DFT results

A (10-10) surface slab of Ca₂MgRh₃ (about 10 Å thick (on the ordered crystal's own axes), with Sr for the outermost Ca) was studied in HSE, where its work function equals 2.5 eV. The (11-20) surface of In3Se (R-3m) (9.8 Å film) was studied in HSE, where its work function equals 3.9 eV. the CaAg₂Ga(10-10) surface (R-3m) (6.5 Å film) was studied in GGA-PBEsol, where its work function equals 3.4 eV. Within BEEF-vdW, the (001) surface of FeZn2 (I41/amd) (21.8 Å film) is found to have a work function of 4.6 eV. The (110) surface of Mn2FeGa (Fm-3m) (6.1 Å film) was studied in GGA-PBEsol, where its work function equals 4.6 eV. Within r²SCAN, the ScNbB₃(001) surface (Cmcm) (10.9 Å film) is found to have a work function of 3.8 eV. the Cr₂AlC(11-20) surface (R-3m) (4.2 Å film) was studied in r²SCAN, where its work function equals 4.2 eV. the CrZrTaC₃(010) surface (Imm2) (4.5 Å film) was studied in r²SCAN, where its work function equals 3.5 eV. the PtAg₂(10-11) surface (P-3m1) (4.6 Å film) was studied in r²SCAN, where its work function equals 4.9 eV. the Sc₄Ni₅Zn(110) surface (P4/mmm) (4.4 Å film) was studied in HSEsol, where its work function equals 3.5 eV. The (010) surface of Mg3Au2Zn4 (C2/m) (6.4 Å film) was studied in N12, where its work function equals 3.8 eV. Within SOGGA, a (0001) surface slab of Pd₃Cu (about 9 Å thick, with Mn for the outermost Cu) is found to have a work function of 5.0 eV. Within r²SCAN, a (110) film of SrMgLaIn (about 14 Å thick) is found to have a work function of 3.2 eV. The (110) surface of MgSc2Ir (P4/mmm) (13.2 Å film) was studied in r2SCAN+SOC, where its work function equals 3.6 eV. Within r2SCAN+SOC, the Pd₅Cu₄(101) surface (I4/mmm) (6.7 Å film) is found to have a work function of 4.9 eV. A (11-20) film of Pt2Zn4AlSi (about 10 Å thick (on the ordered crystal's own axes)) was studied in r²SCAN, where its work function equals 4.8 eV.